Calculated properties

formula & symmetry & method & result \\
\hline
Rb₂Mn₂C₁₂O₁₂·2H₂O & P2₁/c & r²SCAN+rVV10 & electron density of states mass 15 m_e; effective density of conduction states at 300 K 1.5e+21 per cm³; distance to the next conduction band of its spin 0.00 eV; hole density of states mass 20 m_e; effective density of valence states at 300 K 2.2e+21 per cm³; distance to the next valence band of its spin 0.00 eV \\
Cl₉Cs₃Cu₂Hg & P3̄m1 & r²SCAN+rVV10 & calculated band gap 0.0 eV \\